r2SCAN with HSE06 band edges gives Cl vacancy in Ba2Ho(BO3)2Cl in P21/m (in the growth that favours it most) a defect formation energy at mid-gap of -0.03 eV.

r2SCAN with HSE06 band edges predicts that a Vac(Cd) center in stannite Cu2CdGeSe4 in I-42m (defect formation energy minimized over growth conditions) (remark: further charges may be stable) has a defect formation energy at mid-gap of 1.12 eV.